According to r2SCAN+rVV10, wurtzite MgO with 2 Zn for Mg in 16 formula units (one quasi-random cell, stress-free, space group P2/m) (remark: not checked against measurements; the wurtzite cell's phonons weren't tested) has an avg. bond distance for Mg of 2.031 Å, a CN_eff(Mg) of 4.9, an avg. bond distance for Zn of 2.054 Å and a CN_eff(Zn) of 4.9.